DFT results

When Mn substituting for W in WGeSi (space group I4mm) (1 in 9) is calculated with PBE, the lattice constant a is 3.276 Å, the lattice constant c is 8.057 Å, the mean distance from the doped site to its 10 nearest neighbours is 2.648 Å and the change in volume per atom is -0.896 %.
We ran PBEsol on the (110) surface plane of diamond cubic Si (hydrogen-terminated film, 7.7 Å thick) and found that its ionization potential is 4.73 eV.
We ran r²SCAN+D4 on a 2D slab of ordered In$_{0.5}$Ga$_{0.5}$Se (space group #164) (N = 3 layers) (remark: doubtful) and found that its ionization potential is 5.81 eV.
In the lab, AlN (wurtzite, P63mc) shows an electron affinity of 1.9 eV (298 K). When the (001) surface of AlN (space group Fm-3m) (4.0 Å film) is calculated with rVV10, the electron affinity is 2.40 eV.